Computed values

When the C-C pair (C(Al)–C(Al)) in sapphire (Al2O3) (most stable configuration of each charge state) is calculated with DD-r2SCAN (remark: the supercell may bias an open shell's anisotropy; not checked against measurements), the rate of change of the formation energy with equibiaxial tensile strain in (001), charge +4, Fermi level at the top of the valence band is 358 meV/%, the strain sensitivity of the defect formation energy under [100] uniaxial tensile stress, signed minimum over orientations (q = +4, Fermi level at VBM) is 94 meV/% and the strain coefficient of the formation energy (tension positive) for uniaxial loading along [100] with free lateral relaxation, most positive over orientations, charge +4, Fermi level at E_V is 147 meV/%.
When a Tc-on-Hf substitution in monoclinic HfO2 (most stable configuration of each charge state) is calculated with hybrid DFT (HSE06) (remark: the supercell may bias an open shell's anisotropy; not checked against measurements), the slope of the defect formation energy versus biaxial strain in the (001) plane (tensile positive) for charge state 0 is 84 meV/% and the formation energy change per unit tensile strain under [100] uniaxial stress, defect charge 0 is 3 meV/%.